Within the Boltzmann equation for a metal (r2SCAN, scaled by Ziman's formula, with PBEsol's spin-orbit correction), tetragonal ordered TaGe0.5Si1.5 (P4mm) (spin-orbit: if heavy) is found to have a resistivity due to phonon scattering at 77 K, calculated with Ziman's formula of 1.19 micro-ohm cm.